r²SCAN+rVV10 run on amorphous SiO2 with 4.1 OH per nm², surface Si atom (bonded to 4 O, and to O of the adsorbate; 1.5 Å below the adsorbate-free surface's top heavy atom) beside intact adsorbed Hf(OMe)4, coverage 0.69 per nm² (remark: one small patch, and a learned potential made the glass; the surface is metastable, as it has a lower form) finished: shortest bond length Si-O = 1.65 Å, longest bond length Si-O = 1.73 Å, bond length Si-O (to the adsorbate) = 1.88 Å